Formula  Space group  Method  Result  lab value
Cs2NaPuF6  Fm-3m  r2SCAN+U  volume per atom 19.4 Å^3/atom  -
WFePd6  P4/mmm  r2SCAN meta-GGA  W 5d orbital occupancy per atom 4.7; occupied W 5d band centre relative to E_F -3.62 eV; Fe 3d orbital occupancy per atom 6.4; occupied Fe 3d band centre relative to E_F -3.72 eV; Pd 4d orbital occupancy per atom 9.3; occupied Pd 4d band centre relative to E_F -3.53 eV  -
bastnaesite Ce(CO3)F  -  r2SCAN+U  energy above hull (E_hull) 0.0 meV per atom; mass density 5.09 g/cm³  density 5 g/cm³ (hexagonal)
CePdGa  Pnma  r2SCAN meta-GGA  average Bader charge of Ce 1.40 e; average Bader charge of Pd -1.17 e; average Bader charge of Ga -0.23 e  -
MgCu4Zn8  I4/m  r2SCAN meta-GGA  ε″ (interband, 3 eV) 15; ε″ (interband, 5 eV) 4.0  -
MnVSb2O8  Cmmm  r2SCAN+U  net spin moment 0.00 Bohr magnetons per atom  -
Sr2SbO2Te2  C2/m  r2SCAN+rVV10  DOS at the Fermi level 0.19 per eV per atom  -
C13H16N2O3  P-1  r2SCAN+rVV10  C 2p orbital occupancy per atom 2.8; centroid of the occupied C 2p PDOS (E_VBM = 0) -5.39 eV; H 1s orbital occupancy per atom 0.6; centroid of the occupied H 1s PDOS (E_VBM = 0) -6.31 eV; O 2p orbital occupancy per atom 4.8; centroid of the occupied O 2p PDOS (E_VBM = 0) -4.21 eV  -
La2Te5  Cmcm  r2SCAN+rVV10  mean La Bader volume 22.4 Å³; mean Te Bader volume 36.0 Å³  -
Pu5Ga3  I4/mcm  r2SCAN meta-GGA  Pu 6d orbital occupancy per atom 2.2; occupied Pu 6d band centre relative to E_F -2.07 eV; Pu 5f orbital occupancy per atom 5.4; occupied Pu 5f band centre relative to E_F -1.04 eV; Ga 4s orbital occupancy per atom 0.9; occupied Ga 4s band centre relative to E_F -6.08 eV  -
CaMnInCl5  C2/c  r2SCAN+U+rVV10 shifted to the HSE06 gap  E_onset (direct absorption, α = 1/μm) 4.63 eV; computed offset of the absorption onset above the band gap 0.19 eV; E_onset (direct absorption, α = 10/μm) 4.85 eV; coefficient of direct absorption for 589 nm light 0.00 per μm; ideal PCE at 0.5 μm absorber thickness (direct transitions only) 0.0 %  -
RhAuAl2  P4/mmm  r2SCAN meta-GGA  formation energy -0.71 eV per atom  -
CdHClF2  P21/m  r2SCAN+rVV10  electron effective mass m* 0.36 m0  -
Tl3Bi2CrS6  C2/m  HSE06 hybrid DFT  computed minimum direct band gap 1.40 eV  -
Ta2Nb3Au  P4/mmm  r2SCAN meta-GGA  nearest-neighbour Ta–Nb distance 2.82 angstrom; nearest-neighbour Nb–Au distance 2.88 angstrom  -
Ni2IrPd  R-3m  r2SCAN meta-GGA  DOS at the Fermi level 0.78 per eV per atom  -
In4SnBi  Pmma  r2SCAN meta-GGA  average Bader charge of In 0.13 e; average Bader charge of Sn -0.18 e; average Bader charge of Bi -0.34 e  -
CaCuAu4Ga2  R-3m  r2SCAN meta-GGA  calcium electric field gradient (V_zz) 0.29 ×10²¹ V/m²; EFG asymmetry parameter η at the Ca site 0.00; abs(C_Q) for Ca 0.287 MHz; highest nuclear quadrupole resonance frequency of calcium 0.062 MHz; copper electric field gradient (V_zz) 0.72 ×10²¹ V/m²; EFG asymmetry parameter η at the Cu site 0.00  -
Zr2WPt  P4/mmm  r2SCAN meta-GGA  Zr 4d orbital occupancy per atom 3.0; occupied Zr 4d band centre relative to E_F -2.36 eV; W 5d orbital occupancy per atom 5.1; occupied W 5d band centre relative to E_F -1.62 eV; Pt 5d orbital occupancy per atom 8.9; occupied Pt 5d band centre relative to E_F -3.97 eV  -
Ti4CuGa5  P4/m  r2SCAN meta-GGA  ε″ (interband, 0.5 eV) 60; ε″ (interband, 0.75 eV) 41; ε″ (interband, 1 eV) 31; ε″ (interband, 1.25 eV) 30; ε″ (interband, 1.5 eV) 26; ε″ (interband, 2 eV) 20  -
K2PbCdF6  P21/c  r2SCAN meta-GGA  volume per atom 17.8 Å^3/atom  -
CrMoO4F  P4/nmm  HSE06 hybrid DFT  computed minimum direct band gap 3.96 eV  -
Hf2Pd9In  P4/mmm  r2SCAN meta-GGA  DOS at the Fermi level 0.20 per eV per atom  -
Li2MnO2F  P-1  r2SCAN+U  formation energy -2.49 eV per atom  -